Calculated properties

| Compound | Symmetry | Case | Functional | Remark | Result | experimental value |
|---|---|---|---|---|---|---|
| Ti2MgO4 spinel | Fd-3m, no. 227 | +1% uniaxial strain along [001] | r2SCAN meta-GGA | - | ρ 4.036 g/cc; avg. NN distance rNN 1.981 Å; shortest O–neighbor distance in the first coordination shell 1.955 Å; longest O–X distance (X = first-shell neighbor) 2.051 Å; average lateral strain -0.376 % | unstrained Ti2MgO4 (spinel, Fd-3m): density = 4.05 g/cm³ (pycnometry) |
| Al4In2Se5S | Cm, no. 8 | - | r²SCAN+D3(BJ) | - | calculated bandgap energy 1.9 eV | - |
| SrBaC2O6 | Pm, no. 6 | - | HSE06 hybrid DFT | doubtful: it includes the strain energy of another functional's geometry | ΔE_mix vs. P21/m BaCO3 and P21/m SrCO3 9.555 meV/atom | - |
| Zn5SeTe4 | I-4m2, no. 119 | - | PET-OMat-S (machine-learned potential) | - | lowest zone-center optical phonon frequency (negative if imaginary) 39.81 cm⁻¹; lattice thermal conductivity at 300 K, averaged over x, y and z 8.898 W/mK; basal-plane (⊥ c) lattice thermal conductivity at T = 300 K 9.927 W/mK; isotropic average of the lattice thermal conductivity tensor at 300 K in the absence of isotopic disorder 9.135 W/mK | - |
| Al2MoNb3C2 | P3m1, no. 156 | - | PET-OMAD-S (machine-learned potential) | without LO-TO splitting | maximum zone-center phonon frequency (no LO-TO splitting) 656 cm⁻¹ | - |
| Co5Hf | Cmmm, no. 65 | - | revTPSS | - | near-Fermi-level density of states (DOS, window half-width ≈ 0.2 eV) 0.811 states/eV per atom; spin polarization near EF -49.00 %; largest atomic spin magnetic moment 1.493 μB | - |
| Ca2ZnO3 | Immm | - | DFT (PBEsol) | - | formation energy from the elements -2.5 eV atom⁻¹ | - |
| AuPt2Hf | I4/mmm, no. 139 | +0.5% biaxial strain in the (001) plane | r2SCAN meta-GGA | - | near-Fermi-level density of states (DOS, window half-width ≈ 0.2 eV) 0.273 states/eV per atom; average Fermi velocity 7.190 10⁵ m/s; ΔE vs. the undeformed cell 0.655 meV/atom; average in-plane stress (tensile positive) 1.373 GPa | - |